Simulation summary

[transition-state theory on r²SCAN+rVV10] TiN (100), bare, reaction [C4H9S]* + CCTBA → [C4H9S]Co2(CO)5(C6H10)* + CO (CCTBA = dicobalt hexacarbonyl tert-butylacetylene) at a full inhibitor layer of butanethiol (bound by BuSH → C4H9S* + ½ H2; 5.6 per nm²), 1.78 nm² slab cell, gas phase at 10 Pa (remark: not checked against measurements; from a constrained structure, not a true saddle; its electronic state is in doubt; the reference layer relaxed to a lower form; with estimated vibrations): Arrhenius parameter Ea for the rate constant from the adsorbed state at 250 °C = 6.24 eV, log10 of the forward prefactor in s⁻¹ at 250 °C, with the adsorbed state as the initial state = 12.9, log10 of the surface reaction rate constant relative to the adsorbed state, k in s⁻¹, T = 250 °C = -47.2
[transition-state theory on optB88-vdW//r²SCAN+rVV10] (001)-oriented monoclinic HfO2 with an aminated surface of 3.8 NH2 bridges and 3.8 OH bridges per nm², reaction N-H* + MoO2Cl2 → N-MoO2Cl* + HCl at a full inhibitor layer of aniline (bound by aniline + NH2* → C6H6N* + NH3; 3.8 per nm²), less one molecule per cell,, 1.06 nm² slab cell, gas phase at 10 Pa (remark: not checked against measurements; an unconfirmed saddle; the slab has a lower form; with estimated vibrations): base-10 logarithm of the per-site net rate in s⁻¹ at 250 °C, assuming no competing reactions = 3.1, base-10 logarithm of the per-site net rate in s⁻¹ at 400 °C, assuming no competing reactions = 2.1, base-10 logarithm of the per-site net rate in s⁻¹ at 550 °C, assuming no competing reactions = 1.5
[transition-state theory on r²SCAN+rVV10] bare W(110), reaction Mo(PhEt)2 → C16H19Mo* + H* (by C-H scission; Mo(PhEt)2 = bis(ethylbenzene)molybdenum) at a full inhibitor layer of butanethiol (bound by BuSH → C4H9S* + ½ H2; 6.1 per nm²), 1.48 nm² cell, gas at 10 Pa (remark: not checked against measurements; a structure isn't fully relaxed; from a constrained structure, not a true saddle; the inhibitors move aside, over an unknown barrier; with estimated vibrations): Arrhenius parameter Ea for the rate constant from the adsorbed state at 250 °C = 5.81 eV, log10 of the forward prefactor in s⁻¹ at 250 °C, with the adsorbed state as the initial state = 11.6, log10 of the surface reaction rate constant relative to the adsorbed state, k in s⁻¹, T = 250 °C = -44.3, log10 of the probability of reaction per gas-surface collision at 250 °C = -58.4
[transition-state theory on optB88-vdW//r²SCAN+rVV10] clean ruthenium (0001) surface, reaction C7H15F3NSi* → CH2* + C6H13F3NSi* at a full inhibitor layer of (dimethylamino)dimethyl(3,3,3-trifluoropropyl)silane (bound by SiMe2(C2H4CF3)(NMe2) → SiC7H15NF3* + ½ H2; 1.9 per nm²), 1.57 nm² supercell (remark: r2SCAN+rVV10 missed its lab check on layers' densities and losses; faster ways of decomposing weren't searched; the product can fall back, so it assumes a further step that takes 1 s; the products may lie far above their lowest places; with estimated vibrations): base-10 logarithm of the per-site net rate in s⁻¹ at 150 °C, assuming no competing reactions = 2.9, base-10 logarithm of the per-site net rate in s⁻¹ at 250 °C, assuming no competing reactions = 2.2, base-10 logarithm of the per-site net rate in s⁻¹ at 350 °C, assuming no competing reactions = 1.7, base-10 logarithm of the per-site net rate in s⁻¹ at 450 °C, assuming no competing reactions = 1.4
[transition-state theory on optB88-vdW//r²SCAN+rVV10] OH-terminated α-cristobalite SiO2(101) (single silanols, 4.9 OH/nm²), MoCl5 adsorbed on a full inhibitor layer of (dimethylamino)trimethylsilane (bound by SiMe3(NMe2) + H* → SiC3H9* + C2H7N; 2.5 per nm²), 1.63 nm² supercell (remark: not checked against measurements; with estimated vibrations): log10(k_des/s⁻¹) for molecular desorption at 250 °C = 11.9, log10(k_des/s⁻¹) for molecular desorption at 400 °C = 13.0
[transition-state theory on r²SCAN+rVV10] clean copper (111) surface, reaction C4H3S* + H2O → thiophene + OH* at a full inhibitor layer of thiophene (bound by thiophene → C4H3S* + ½ H2; 4.7 per nm²), 1.48 nm² slab cell, gas phase at 10 Pa (remark: this method missed its lab check on layers' densities and losses; a higher saddle may lie on the way; includes a rearrangement of the surface; other bonds change too; the reference surface relaxed to a lower form; the surface rearranged as it relaxed): Arrhenius parameter Ea for the rate constant from the adsorbed state at 250 °C = 0.73 eV, log10 of the forward prefactor in s⁻¹ at 250 °C, with the adsorbed state as the initial state = 11.1, log10 of the surface reaction rate constant relative to the adsorbed state, k in s⁻¹, T = 250 °C = 4.1